Computed values

Within r²SCAN, SnPb2HgS4 (No. 12) is found to have a formation energy from the elements of -0.5 eV/atom.

In4PtIrBa2 (No. 38) was studied in r²SCAN, where its formation energy from the elements equals -0.7 eV/atom.